| Crystal | Symmetry | System | Theory | Remark | Result |
|---|---|---|---|---|---|
| Si(111) with each surface Si atom capped by one hydrogen atom | - | reaction Si-H* + AlMe2(OiPr) → Si-AlMe(OiPr)* + CH4 (ligand exchange on a hydrogen-ended surface), computational cell spanning 1.15 nm^2 | transition-state theory on rev-vdW-DF2//r²SCAN+rVV10 | not checked against measurements | log10 of the first-order rate constant in s⁻¹ for barrier crossing from the adsorbed state at 100 °C -3.2; log10 of the first-order rate constant in s⁻¹ for barrier crossing from the adsorbed state at 200 °C -0.1; log10 of the first-order rate constant in s⁻¹ for barrier crossing from the adsorbed state at 300 °C 1.9; log10 of the first-order rate constant in s⁻¹ for barrier crossing from the adsorbed state at 400 °C 3.4 |
| gas-phase reaction Ga(hfac)3 + H2O → Ga(OH)(hfac)2 + Hhfac | - | hfac: hexafluoroacetylacetonato | ωB97M(2)//PBE0-D3(BJ) | not checked against measurements; the saddle lies below the separated products; the barrier from the reactants' complex may be much higher | HTS − ΣH(separated reactants) at 298 K, one step 75.0 kJ mol⁻¹ |
| WCl₆/W(110) | - | - | rev-vdW-DF2 | some starts fell apart, so it may be short-lived | minimum adsorbate–surface Cl–W distance 2.48 angstrom; largest W-Cl bond length inside the adsorbate 2.56 angstrom |
| copper | Fm-3m, no. 225 | In-Pt complex formed by replacing two Cu atoms with one In and one Pt, 108-site supercell, pair separation 4.41 Å, lattice-site separation 4.37 Å, 2 common host neighbors | DFT-r2SCAN | - | minimum Pt-Cu distance 2.56 angstrom; offset Δr(Pt) from the lattice site 0.02 angstrom |
| gas-phase ligand exchange Rh(Me-amd)(CO)2 + BH3 → RhH(CO)2 + BH2N(C(CH3)(NCH3))(CH3) | - | Me-amd: N,N'-dimethylacetamidinate | transition-state theory with Eckart tunneling on ωB97M-V//ωB97X-D3(BJ) | not checked against measurements; in ωB97M-V at 300 °C it's limited by collisions, so only an upper bound; overstated, as the saddle lies below the reactants; the pair may be trapped as a complex | log10 k at 100 °C (high-pressure limit, k in cm³ molecule⁻¹ s⁻¹) -9.2; log10 k at 200 °C (high-pressure limit, k in cm³ molecule⁻¹ s⁻¹) -9.2; log10 k at 300 °C (high-pressure limit, k in cm³ molecule⁻¹ s⁻¹) -9.1; log10 k at 400 °C (high-pressure limit, k in cm³ molecule⁻¹ s⁻¹) -9.1 |
| CO on an a-HfO₂ slab with a surface density of 6.7 F per nm² | - | intact molecule, surface coverage 0.84 nm^-2 | rev-vdW-DF2//r²SCAN+rVV10 | not checked against measurements; one small patch, and a learned potential made the glass; the surface is metastable, as it has a lower form | adsorption energy (negative if bound) -0.54 eV |
| CF2 adsorbed on α-cristobalite SiO2(101) with 2.4 OSiMe3 and 2.4 OH per nm² | - | coverage 0.61 per nm², intact | r²SCAN+rVV10 | one of several forms of this termination; at best metastable, as a reacted form is lower in r2SCAN+rVV10 | net QTAIM charge of the adsorbate 0.02 e; change in vacuum level on adsorption -0.10 eV |
| amorphous InGaZnO₄ with a surface OH density of 6.9 nm⁻² | - | surface O atom (bonded to In, and to Ta of the adsorbate; accepting an H bond from O; 0.1 Å above the adsorbate-free surface's top heavy atom) beside intact adsorbed TaCl5, θ = 0.86 nm⁻² | HSE06 ΔSCF on r²SCAN+rVV10 geometries | its lab check passed, but had no case like this; one small patch, and a learned potential made the glass; the surface is metastable, as it has a lower form; at best metastable, as a reacted form is lower; a bond of the surface opens | oxygen 1s ionisation energy referred to the adsorbate-free surface's vacuum level after calibration against a single measured line 535.20 eV; oxygen 1s core-electron binding energy shift (ΔCEBE) from the same level in the substrate 0.66 eV |